Simulation summary

compound  space group  functional  lowest hole effective mass in any crystal direction [m_0]  largest principal effective mass of holes [m_0]  splitting between the spin-up and spin-down valence band maxima [eV]  splitting between the top two valence bands at the VBM [eV]
BiScS3  Pnma, no. 62  r2SCAN+rVV10  0.93  2.14  0.00  0.19